Computed values

Task: estimate the PET-OMat-S+D3(BJ) (machine-learned potential) result for C23H11F5O2S2 [P-1] (at 2 GPa) (remark: without LO-TO splitting).
Answer: ω_max(Γ) 3235 cm⁻¹

Task: estimate the PBEsol+D3(BJ) result for orthorhombic GeF4 (germanium tetrafluoride) [Fdd2].
Answer: computed smallest direct gap 5.529 eV

Task: estimate the PBEsol result for orthorhombic AgRhGeS4 [Imma].
Answer: harmonic average of the effective mass of holes over crystal directions 0.601 m_e and median of the energy distribution of optical transitions 3.338 eV

Task: estimate the r2SCAN+rVV10 result for tetragonal NiTa2O6 (nickel tantalate) [P42/mnm].
Answer: magnetic moment per atom 0.22 μ_B/atom

Task: estimate the MACE-MPA-0 (machine-learned potential) result for Pd8AuGe2 [C2/m].
Answer: atomic volume 15.7 Å³/atom

Q: What does PET-OMAD-S+D3(BJ) (machine-learned potential) give for rhombohedral ordered Bi2S0.5Se1.5Te [R3m]?
A: The isotropic shear modulus μ (Hill approximation) is 21.97 GPa, the Hill-averaged Young's modulus is 56.88 GPa, the elastic tensor component C11 is 78.80 GPa, the elastic tensor component C12 is 27.75 GPa, the elastic tensor component C13 is 36.04 GPa and the elastic tensor component C33 is 59.58 GPa.

Q: What does MACE-MPA-0+D3(BJ) (machine-learned potential) give for triclinic NaSeO4 [P-1]?
A: The E_f is -1.12 eV per atom.

Task: estimate the BEEF-vdW result for tetragonal PbSnZnSe3 [I4mm].
Answer: computed energy gap 0.00 eV